- 3R-InSe, bands: hse06, direction: fastest, kelvin: 300, field: 20, length: 50, height: 1.4: ensemble Monte Carlo (on r2SCAN's valleys corrected by HSE06, with an input set by hand) (remark: with an input chosen by hand) mean velocity of electrons over their first 50 nm at 20 kV/cm 1.47 10⁷ cm/s, electron mobility along the field by Monte Carlo 1400 cm²/(V s)